DFT results

Crystal & Space group & Case & Functional & Computed smallest direct gap [eV] \\
\hline
Ca$_{2}$ScO$_{3}$Cl & P4/nmm & on the lattice of Sr2ScO3Cl & HSE06 hybrid DFT & 5.504 \\